Q: What does DFT-r2SCAN give for Mg6PtCd2 [P-62m, No. 189]?
A: The net moment is 0.00 μB/atom.

Task: estimate the DFT-r2SCAN result for α-Mg2P2O7.
Answer: net moment 0.00 μB/atom

Q: What does DFT-r2SCAN give for LaMg2Ag2 [I4/mmm, No. 139]?
A: The net moment is 0.00 μB/atom.

Task: estimate the r²SCAN+rVV10 result for ZrTiTe2 [P-3m1].
Answer: net moment 0.00 μB/atom

Q: What does DFT-r2SCAN give for YCoIn5 [P4/mmm, No. 123]?
A: The net moment is 0.00 μB/atom.

Task: estimate the DFT-PBEsol result for HfTiCCl2 [P2_1/m, No. 11].
Answer: net moment 0.00 μB/atom

Q: What does DFT-r2SCAN give for SrAlB4 [P6/mmm, No. 191]?
A: The net moment is 0.00 μB/atom.

Q: What does r²SCAN+rVV10 give for Cs2PdBi2 [Cmcm, No. 63]?
A: The net moment is 0.00 μB/atom.

Task: estimate the DFT-r2SCAN result for DyReB2 [Pnma, No. 62] (remark: 4f moments left out).
Answer: net moment 0.00 μB/atom

Q: What does DFT-r2SCAN give for Li2Zn2GeTe5 [C2]?
A: The net moment is 0.00 μB/atom.

Q: What does DFT-r2SCAN give for SmMgCuAs2 [P6_3mc, No. 186] (remark: 4f moments left out)?
A: The net moment is 0.00 μB/atom.

Q: What does DFT-r2SCAN give for Ti2CP [P63/mmc]?
A: The net moment is 0.00 μB/atom.

Task: estimate the r²SCAN+rVV10 result for ZnIn2SnTe4 [P3m1].
Answer: net moment 0.00 μB/atom

Task: estimate the vdW-DF3-opt2 result for AuPO4 [Ibam].
Answer: net moment 0.00 μB/atom

Task: estimate the DFT-r2SCAN result for SrPd3Be [Pm-3m].
Answer: net moment 0.00 μB/atom

Q: What does DFT-PBEsol give for TiP [Fm-3m, No. 225]?
A: The net moment is 0.00 μB/atom.

Q: What does r²SCAN+rVV10 give for Rb2CdSiTe4 [C2, No. 5]?
A: The net moment is 0.00 μB/atom.

Task: estimate the r²SCAN+rVV10 result for Sr4ON2 [C2/m].
Answer: net moment 0.00 μB/atom

Q: What does DFT-r2SCAN give for TbTa2SbO8 [C2] (remark: 4f moments left out)?
A: The net moment is 0.00 μB/atom.

Task: estimate the DFT-r2SCAN result for Rh2IrZnAl2 [P4/mmm, No. 123].
Answer: net moment 0.00 μB/atom

Q: What does r²SCAN+rVV10 give for NaO2 [Pnnm]?
A: The net moment is 0.00 μB/atom.

Task: estimate the r²SCAN+rVV10 result for NaTlTe2 [P-6m2, No. 187].
Answer: net moment 0.00 μB/atom

Q: What does rev-vdW-DF2 give for CsCuO [Cmcm]?
A: The net moment is 0.00 μB/atom.

Q: What does DFT-HSE06 give for Tl3YF6 [Fm-3m, No. 225]?
A: The net moment is 0.00 μB/atom.